| crystal | space group | case | method | lattice constant a [Å] | lattice parameter b [Å] | c lattice constant [Å] | average distance from the impurity site to the 4 nearest atoms [Å] | atomic volume change ΔΩ/Ω0 [%] |
|---|---|---|---|---|---|---|---|---|
| Ag4CdGe2S7 | Cc, no. 9 | point defect Ni_{Ag} (site 4 of 4), 1 of 8 replaced | DFT-r2SCAN | 17.52 | 6.781 | 10.45 | 2.291 | -2.429 |